Computed values

At the PBEsol level, Ba₃Ca in P4/mmm, #123 (on the lattice of Ba3Sr) shows an average electron speed at the Fermi level of 2.102 10⁵ m/s, an orientationally averaged unscreened plasma frequency of 2.184 eV, an ωp (basal plane) of 2.155 eV, a c-axis Drude plasma frequency of 2.241 eV, an orientationally averaged ρλ figure of merit of 27.26 10⁻¹⁶ Ω m² and a resistivity–mean free path product in the basal plane of 28.33 10⁻¹⁶ Ω m².
According to optB88-vdW, Pb₈Si₇C in R3m, #160 (on the lattice of Sn8Si7C) has a calculated band gap of 0.00 eV.
At the SCAN+rVV10 level, Al₄SiGe₃O₁₄ in R3̄m, #166 shows a calculated band gap of 3.45 eV.
According to PBEsol, Ta₃NbPd₈ in C2/m, #12 has a minimum optical phonon frequency ω_min at the Γ point (imaginary modes negative) of 97.44 cm^-1.
At the PBEsol level, Sc₃Rh₃FeCo₂Cd₃ in Imm2, #44 shows a density of states N(E) averaged over approximately EF ± 0.4 eV of 0.898 states/eV per atom, a spin polarization ratio near the Fermi energy of -45.42 %, a highest zone-center phonon frequency of the computed cell of 243.2 cm^-1, a maximum spin magnetic moment on a single atom of 2.543 μ_B and an alloy formation enthalpy from the F4̄3m parent compounds ScRhFeCd and ScRhCoCd of -8.515 meV atom⁻¹.
At the r2SCAN level, Ca4PbO5 in I4/m (remark: doubtful) shows a directionally averaged hole effective mass (harmonic mean) of 0.488 m_0.
At the r2SCAN level, CaLaNi in I4mm, #107 (remark: doubtful) shows an average electron speed at the Fermi level of 2.901 10⁵ m/s.
According to PET-MAD-S 1.6 (machine-learned potential), GaInSe2 in R3m has an elastic tensor component C44 of 11.25 GPa, a Poisson's ratio (Voigt–Reuss–Hill average) of 0.262, a longitudinal acoustic velocity (polycrystalline average) of 2.964 km s⁻¹, a shear sound speed (polycrystalline) of 1.683 km s⁻¹ and a ΘD (elastic) of 189.6 K.
According to mBEEF, CoTlSi in P2₁/m, #11 has a density of states N(E) averaged over approximately EF ± 0.2 eV of 0.555 states/eV per atom.
At the SCAN+rVV10 level, In₃GaSbPAs₂ in Cm, #8 shows an alloy formation enthalpy from the Cm parent compounds In₃GaP₂As₂ and In₃GaSb₂As₂ of 30.47 meV atom⁻¹.
According to PBEsol, Ga₃AlAs₂Sb₂ in Pmm2, #25 has a volume per atom of 25.6 Å³ per atom.
At the PET-OMat-S (machine-learned potential) level, CdSnS₂ in C2/m, #12 shows a minimum optical phonon frequency ω_min at the Γ point (imaginary modes negative) of 33.10 cm^-1.
According to HSE06, Nb₃Fe₃Ni₃InGa₂ in Imm2, #44 has a density of states N(E) averaged over approximately EF ± 0.4 eV of 0.333 states/eV per atom, a spin polarization ratio near the Fermi energy of -32.15 %, a maximum spin magnetic moment on a single atom of 2.397 μ_B and an alloy formation enthalpy from the F4̄3m parent compounds NbFeNiGa and NbFeNiIn of 10.01 meV atom⁻¹.
According to r2SCAN, HfTiMo₂N₄ in P2/m, #10 has a volume per atom of 10.4 Å³ per atom.
At the MACE-MPA-0 (machine-learned potential) level, Mg₂WCu₃ in P4/mmm, #123 (remark: without LO-TO splitting) shows a highest optical phonon frequency at Γ of 245 cm^-1.
According to HSE06, Mg₂Cd₂HgSe₅ in Imm2, #44 has a calculated min. direct gap of 1.860 eV.
At the MACE-MPA-0+D3(BJ) (machine-learned potential) level, Sr₃Ca₅As₄ in C2, #5 (+1.12% shear strain between [010] and [001]) shows a minimum optical phonon frequency ω_min at the Γ point (imaginary modes negative) of 45.35 cm^-1.
At the r2SCAN level, BaRuAs in P4/nmm, #129 shows an E_form of -0.78 eV atom⁻¹.
According to LDA, Sc3Ti3In2 in Amm2 has a total magnetic moment per atom of 0.00 μB/atom.
At the vdW-DF-cx level, HfZrIr₄Ga₂ in Cmmm, #65 shows a density of states N(E) averaged over approximately EF ± 0.4 eV of 0.246 states/eV per atom.
According to r2SCAN, ZrWB4 in Immm has a minimum optical phonon frequency ω_min at the Γ point (imaginary modes negative) of 142.4 cm^-1.
According to LDA, La₂Al₂O₂Se₃S in Pmc2₁, #26 (on the lattice of La2Ga2O2Se3S) has a calculated band gap of 1.61 eV.
According to r2SCAN, SnCdHgZnS₄ in Pm, #6 has an E_form of -0.55 eV atom⁻¹.
According to r2SCAN, BeAg₂I₂Br₂ in Fmm2, #42 has a theoretical density of 4.695 g/cm³, a nearest-neighbor distance averaged over all atoms of 2.419 angstrom, a lattice parameter along the a axis of 8.653 angstrom, a b lattice parameter of 9.258 angstrom, a unit-cell parameter c of 11.27 angstrom and an average distance from I to the nearest atom of 2.447 angstrom.